Task: estimate the r²SCAN result for cadmium aluminate (space group Fd-3m) (at the lattice parameters of CdGa2O4) (remark: doubtful).
Answer: directional harmonic mean hole mass ⟨1/mh*⟩⁻¹ 0.771 m0

Task: estimate the SevenNet-l3i5 (machine-learned potential) result for tin silicide (Sn7Si5) (space group P3m1) (-2.4% uniaxial deformation along [11-20]).
Answer: strain energy Es 2.376 meV atom⁻¹ and σ_uniaxial (tensile > 0) -1.091 GPa

Q: What does GGA-PBEsol give for Ga3P2As (space group Imm2)?
A: The bulk modulus B0 is 80 GPa.

Q: What does r²SCAN give for GeSi3 (space group P3m1)?
A: The elastic constant C33 is 216.8 GPa, the elastic constant C44 is 52.19 GPa, the Poisson's ratio (Voigt–Reuss–Hill average) is 0.208, the calculated Vickers hardness (empirical relation) is 9.980 GPa, the longitudinal wave speed cL in a polycrystal is 7.546 km/s and the transverse elastic wave velocity in the polycrystal is 4.582 km/s.

Task: estimate the GGA-PBEsol result for zirconium molybdenum nitride (ZrMoN2) (space group P-3m1).
Answer: mean atomic volume 10.9 A^3/atom

Q: What does PET-OMat-S (machine-learned potential) give for GaAlAsSb (space group R3m)?
A: The G_VRH is 30.98 GPa, the modulus of elasticity (Hill average) is 77.74 GPa, the elastic constant C11 is 97.37 GPa, the elastic constant C12 is 32.38 GPa, the elastic constant C13 is 26.82 GPa and the elastic constant C33 is 108.7 GPa.

Q: What does PET-OMat-S+D3(BJ) (machine-learned potential) give for W3MoS4Se4 (space group Pmm2) (ε_biax = +2% in the (010) plane, all other strains zero)?
A: The strain energy Es is 11.49 meV atom⁻¹ and the mean in-plane stress σ∥ (positive = tensile) is 4.708 GPa.

Q: What does PET-OMat-S (machine-learned potential) give for palladium copper antimonide (Pd3Cu3Sb2) (space group Pmm2) (remark: without LO-TO splitting)?
A: The highest Γ-point phonon frequency is 191 cm⁻¹.

Q: What does GGA-PBEsol give for Cu3In5 (space group Pm) (-0.5% biaxial strain in the (001) plane)?
A: The distance from copper to the furthest atom in its first coordination sphere is 3.313 angstrom and the strain perpendicular to the (001) plane is 0.560 %.

Task: estimate the PBE+U result for lithium chromium oxide (LiCr3O6) (space group P2).
Answer: heat of formation -2.10 eV atom⁻¹

Q: What does DFT-LDA give for niobium molybdenum boride (NbMoB4) (space group Pmmm)?
A: The mean atomic volume is 8.8 A^3/atom.

Q: What does AM05 give for beryllium mercury zinc oxide (BeHg2Zn2O5) (space group C2/m)?
A: The heat of formation is -0.99 eV atom⁻¹.